First-principles data

| compound | case | functional | remark | result |
|---|---|---|---|---|
| polar orthorhombic (Pca21) Hf0.75Zr0.25O2 with Ba on 3.12% of the cation sites and compensating vacancies on 1.56% of the O sites | stress-free, one quasi-random Hf23Zr8BaO63 cell, single domain, axis 1 the long one and 3 along the polarization as counted from fluorite | HSE | not checked against measurements | piezoelectric stress coefficient e33 -1.32 C/m²; piezoelectric stress coefficient e31 -1.91 C/m²; piezoelectric stress coefficient e32 -1.65 C/m²; piezoelectric stress coefficient e15 -0.34 C/m²; piezoelectric stress coefficient e24 0.47 C/m² |
| wurtzite-type AlN with Sc substituting 25% of the cations in c-axis-oriented columns | monodomain state, Al₃₆Sc₁₂N₄₈ cell at its equilibrium lattice parameters | GGA-PBEsol | - | piezoelectric stress coefficient e33 2.30 C/m²; piezoelectric stress coefficient e31 -0.74 C/m²; piezoelectric stress coefficient e15 -0.29 C/m²; e31,f -1.96 C/m² |